Formula; Space group; Case; Functional; Computed smallest direct gap [eV]
n-decane (C₁₀H₂₂); -; -; HSE06+D3(BJ); 8.103
Si₂CO₆; C2; (001) in-plane biaxial strain of +1.5%; HSE06; 8.215